Computed values

According to r2SCAN+rVV10, the band of the W-F stretch of F bonded to W (mixed with the W-O stretch of OH bonded to Ga and W; skeletal bend at W bonded to five F and two O; the 3rd highest in wavenumber of 3 such; one mode per cell) at the reacting site before the step O-WF5* + H2O → O-WF4(OH)* + HF (earlier: WF6 binds at O-H and loses F as HF) on amorphous InGaZnO$_4$ slab bearing 6.9 OH per square nanometer of surface (1.2 nm² cell) (remark: not checked against measurements; one small patch, and a learned potential made the glass) has an infrared intensity per cell for polarization perpendicular to the surface of 1.3 km/mol. According to r2SCAN + one-dimensional multiphonon theory with HSE06 coupling, a nitrogen atom occupying an oxygen lattice site ($\mathrm{N_{O}}$) in bixbyite indium(III) oxide in No. 206 (net spin 1 μB at charge +2 and 0 μB at charge +1) (remark: one charge is never the lowest (negative U); other routes probably dominate; such values missed their lab check badly, and real capture can be far faster) has a direct NMP electron capture cross section, 300 K, charge state +2 of 1.3e-16 cm². According to LDA on r2SCAN+rVV10 geometries, a free-standing (011) film of 4 cation layers cut from polar orthorhombic (Pca21) Hf0.5Zr0.5O2 (polar axis c, Hf and Zr in alternate planes, with 1 × (F⁻ added on the positive face and O replaced by F on the negative face) per 37 Å² cell) (remark: not checked against measurements; the bare film is only metastable) has an energy change relative to the clean slab per surface charge pair added, with HF uptake and H$_2$O release (negative if favourable) of -4.370 eV. According to LAK on r2SCAN geometries, AlSb (F-43m) with O on 6.25% of the Sb sites (1.1×10²¹ cm⁻³) (periodic array of neutral dopants, at the undoped r2SCAN+rVV10 lattice, site symmetry 3m, no spin-orbit coupling) (remark: not checked against measurements) has a calculated average energy of the lowest majority-spin dopant band in the gap above the VB edge of 0.37 eV, a calculated low-energy edge of the first majority-channel impurity band in the forbidden gap, referenced to the valence band edge of 0.12 eV, a calculated top of the lowest majority-spin impurity band in the gap above the valence band edge of 0.44 eV, an occupation of the lowest in-gap majority-spin impurity band of 100 %, an oxygen share of the lowest majority-spin impurity-derived band in the band gap of 7 % and a share on O's neighbours of the lowest majority-spin impurity band in the gap of 28 %. According to PBEsol on HSE06 geometries, interstitial H (charge +1; 4.0 Å into the amorphous HfO2 from the interface; nearest its centre are H at 0.0 Å, O at 1.0 Å and O at 2.0 Å) in a stack of amorphous HfO2 on amorphous SiO2 (remark: atoms' shifts narrowly missed their lab check; one small model of the interface; includes a wider rearrangement of the stack) has an O 1s ΔBE due to the defect (initial state, single atom, r = 1.0 Å from the defect centre) of 1.47 eV, an O 1s ΔBE due to the defect (initial state, single atom, r = 2.0 Å from the defect centre) of 0.37 eV, an O 1s ΔBE due to the defect (initial state, single atom, r = 2.5 Å from the defect centre) of -0.04 eV, a defect-induced O 1s core-level binding energy shift (initial-state approximation, single atom at 2.7 Å from the defect centre, lower-valued of 2 groups there) of 0.09 eV, a defect-induced initial-state O 1s binding-energy shift for one atom 2.7 Å from the defect center (higher-valued of 2 site types at that distance) of 0.23 eV and a Hf 4f ΔBE due to the defect (initial state, single atom, r = 2.7 Å from the defect centre) of 0.40 eV. According to transition-state theory on RPBE with PBEsol's prefactor, a single In adatom at a square-microfacet (A-type) step on the Pt(111) surface (remark: the same calculation in r2SCAN+rVV10 missed its lab check on barriers; only a scale, as the barrier is under 3 kT) has a single-path rate of adatom descent at the step via the hopping mechanism at 250 °C of 1.4e+11 s⁻¹ and a single-path rate of adatom descent at the step via the hopping mechanism at 400 °C of 2.4e+11 s⁻¹. According to RPBE//r2SCAN+rVV10, the removal of one surface atom as GeF4(g) on GeO$_2$(110) (rutile, initially clean) following 1:2 O-to-F exchange of 5.6 O/nm² (1.07 nm² cell) (remark: not checked against measurements; an upper bound; sensitive to the slab's thickness) has a removal energy at the easiest site found, with any ligands taken from the surface of 1.15 eV. At the r²SCAN level, S at a vacancy trap on the Ni sublattice of orthorhombic dinickel silicide in No. 62 (the lowest of the inequivalent Ni sites, S next to 8 Ni, one Si atom moved from its own site to a site of Ni) (remark: not checked against measurements; the small cell strains the interstitial, raising its energy; includes the vacancy's move to another kind of site) shows a binding energy E$_b$ between the vacancy and the S interstitial (zero-point vibrations omitted, positive if binding is favourable) of 2.40 eV and a ZPE-corrected binding energy of interstitial sulfur to the vacancy (positive for attraction) of 2.41 eV.